DFT results

Task: estimate the HSE06 hybrid DFT result for a Si dangling bond backed by two O and one Ge near the interface of SiO$_2$ on the (001) face of Ge (1.1 Å into the amorphous SiO$_2$ from interface 2, E$_F$ at the VBM of Ge, vs. H$_2$ molecules) (remark: one site in one model; a nearby site is lower; a lower state of another sort isn't counted; not checked against measurements).
Answer: formation energy starting from the H-saturated site, charge state q = 0 1.50 eV